transition-state theory on r2SCAN+rVV10 run on clean (0001) facet of Ru, tetrakis(dimethylamido)hafnium adsorbed on a full inhibitor layer of C6H6 (bound by C6H6 → C6H6*; 2.5 per nm²), 1.57 nm² periodic slab model (remark: not checked against measurements; with estimated vibrations) finished: activation energy of non-dissociative desorption at 250 °C (Arrhenius) = 0.74 eV, log₁₀ of the Arrhenius prefactor for desorption of the intact molecule, in s⁻¹, at 250 °C = 19.1, log10(k_des/s⁻¹) for molecular desorption at 150 °C = 10.2, log10(k_des/s⁻¹) for molecular desorption at 250 °C = 12.0, log10(k_des/s⁻¹) for molecular desorption at 350 °C = 13.1
harmonic transition-state theory on r2SCAN+rVV10//rev-vdW-DF2 run on the reaction CH3N(C)CH2CNCH2* + O* → CH3N(C)CH2CNCH* + OH* on Ni(111) (remark: the same calculation in rev-vdW-DF2 missed its lab check on barriers) finished: log₁₀(k1/s⁻¹), forward step, per site with θ = 1 for each adsorbed reactant, T = 200 °C = 2.0, log₁₀(k1/s⁻¹), forward step, per site with θ = 1 for each adsorbed reactant, T = 300 °C = 4.0, log₁₀(k1/s⁻¹), forward step, per site with θ = 1 for each adsorbed reactant, T = 400 °C = 5.4, log10 of the reverse rate coefficient in s⁻¹ per surface site at 300 °C, for unit coverages of the reacting species = 1.9
transition-state theory on r2SCAN-D4//PBE0-D3(BJ) run on gas-phase reaction As(NEt2)3 + NH3 → As(NH2)(NEt2)2 + HNEt2 (remark: not checked against measurements; the barrier from the reactants' complex may be much higher) finished: base-10 logarithm of the per-molecule reaction rate in s⁻¹ at 200 °C and p(co-reactant) = 100 Pa = -11.5, base-10 logarithm of the per-molecule reaction rate in s⁻¹ at 300 °C and p(co-reactant) = 100 Pa = -9.1, base-10 logarithm of the per-molecule reaction rate in s⁻¹ at 400 °C and p(co-reactant) = 100 Pa = -7.4
ωB97X-D3(BJ) run on gaseous SiF(SH)⁻, doublet, anion of: fluoro(sulfanyl)silicon finished: r(Si-F) = 1.689 Å, r(Si-S) = 2.267 Å, ∠F–Si–S = 99 degrees
r2SCAN+rVV10 on r2SCAN geometries run on one extra Ga atom in amorphous SiC:H containing 42% H, q = 0, average of the lowest-energy sites of the cells (remark: not checked against measurements; the glass is a bond-switching model) finished: solution energy with respect to elemental bulk Ga = 1.70 eV, insertion energy relative to an isolated Ga atom = -1.33 eV
ωB97M-V/SMD//B3LYP-D4 with 12 explicit outer waters plus a DLPNO-CCSD(T) correction found without them run on aqueous [Au(OH)₄]⁻/[Au(OH)₂]⁻ redox couple (reduction consumes 2 H⁺ and 2 e⁻ and releases 2 H₂O) (remark: the method's mean absolute error on like measurements is 0.09 V) finished: E° vs SHE = 1.11 V
rev-vdW-DF2//r2SCAN+rVV10 run on amorphous SiO2 with 4.1 OH per nm², (2,4-dimethylpentadienyl)(ethylcyclopentadienyl)ruthenium adsorbed on a full inhibitor layer of trimethoxy(propyl)silane (bound by Si(nPr)(OMe)3 + H* → SiC5H13O2* + CH4O; 2.8 per nm²), 1.45 nm² cell (remark: not checked against measurements; one patch of a glass that a learned potential made; the slab has a lower form) finished: molecular adsorption energy (negative if bound) = -0.60 eV
HSE06 run on substitutional F at the O site in a-InGaZnO with In:Ga:Zn = 2:1:3, where the host O had bonds of 1.89 Å to Ga and 2.09 and 2.19 Å to In, Fermi level at the bottom of the conduction band, with respect to 1/2 F₂ and 1/2 O₂ (remark: a learned potential made the glass; not checked against measurements; one site in one model; may include the glass's own relaxation; includes a lasting rearrangement of the glass) finished: charged-state formation energy (q = +1) = -1.87 eV
optB88-vdW//rev-vdW-DF2 run on CH₃CH₂CH₃* on Si-terminated TiSi(210) (cell axes b < c < a) (remark: the same calculation in rev-vdW-DF2 missed its lab check on binding energies) finished: Gibbs adsorption energy within the harmonic approximation at 200 °C and 10 Pa = 0.63 eV, Gibbs adsorption energy within the harmonic approximation at 300 °C and 10 Pa = 0.85 eV, Gibbs adsorption energy within the harmonic approximation at 400 °C and 10 Pa = 1.07 eV
r2SCAN with a full core hole run on amorphous In-Ga-Zn oxide (In:Ga:Zn = 1:2:1), O atom (neighbours Ga at 1.90 Å (which has 4 O), Zn at 1.99 Å (4 O), In at 2.13 Å (6 O), In at 2.20 Å (6 O)), defect-free, quenched sample 4, 1 eV broadening, energy scale calibrated to ZnO's measured peak (remark: such values missed their lab check; a learned potential made the glass) finished: O K-edge absorption threshold (taken at a cross-section of 0.25 Mb) = 532.75 eV, center of gravity of the O K-edge absorption from 528 to 548 eV = 538.59 eV, energy of the 1st of 2 peaks in the oxygen K-edge X-ray absorption spectrum = 534.7 eV, hν at the 2nd of 2 O K-edge absorption maxima = 538.2 eV
r2SCAN run on amorphous oxide with a metal composition of In:Ga:Zn = 4:1:1, Zn atom (bonded to 3 O at 1.90 to 1.92 Å), sample 2, generated by quenching, no defect introduced (remark: such values missed their lab check; a learned potential made the glass) finished: C_Q(⁶⁷Zn) = 50.8 MHz, electric-field-gradient (EFG) asymmetry η = 0.24
r2SCAN-D4//ωB97X-D3(BJ) run on gas-phase EI fragmentation pathway MoHCl₂ + e⁻ → MoHCl + Cl⁺ + 2e⁻ (remark: not checked against measurements) finished: thermochemical threshold at 0 K = 17.04 eV
r2SCAN-D4/SMD//B3LYP-D4 run on aqueous-phase oxidation by peroxyacetic acid of the Si-Si bond in silicon modeled as a Si(OH)F₂-SiH₃ cluster, 3 additional explicit water molecules, 1 M etchant, stepwise oxidation (remark: this method missed its lab check) finished: overall free-energy barrier ΔG‡ (25 °C, largest climb from the reactants or any earlier minimum) = 33.8 kJ/mol, decadic logarithm of the Eyring–Polanyi rate per bond in s⁻¹ at 25 °C with etchant at 1 mol dm⁻³ = 6.9
PBE0-D3(BJ)//ωB97X-D3(BJ) run on gaseous SeH(NH2), name: amidohydridoselenium (remark: not checked against measurements) finished: vertical IP = 9.26 eV, IP_ad = 8.30 eV, adiabatic EA (anion relaxes to weakly associated fragments) = 0.17 eV, E(neutral) − E(anion) at the optimised anion geometry (weakly bound fragments) = 2.49 eV
r2SCAN run on S substitution for W at the (112)[11̄0] symmetric tilt GB in C11b-type WSi₂, Γ = 1/0.82 atoms/nm² (remark: not checked against measurements) finished: effect of solute on work of separation, per solute atom, Rice-Wang (positive = cohesion-enhancing, negative = embrittling), ground-state solute site on either fracture surface = -3.15 eV, W_sep(segregated) − W_sep(clean), solute at the lowest-energy site on either fracture surface = -0.62 J/m^2, FS segregation energy of the solute from a substitutional site in bulk WSi₂, minimum-energy site on either fracture surface (negative = bound) = -5.25 eV
LDA run on polar Pca2₁ phase of ZrO₂ with 3.12 cat.% Ni and compensating vacancies on 1.56% of O sites, fully relaxed, one Zr₃₁NiO₆₃ SQS, uniform switching through the tetragonal P4_2/nmc structure (remark: not checked against measurements; probably an upper bound) finished: activation barrier for ferroelectric switching = 35.2 meV per formula unit